When BaSr3O8 (Immm) is calculated with GGA-PBEsol (remark: doubtful: the cell and its end members may not have kept one structure), the mixing energy relative to BaO$_{2}$ and SrO$_{2}$ in the I4/mmm structure is 14.87 meV/atom.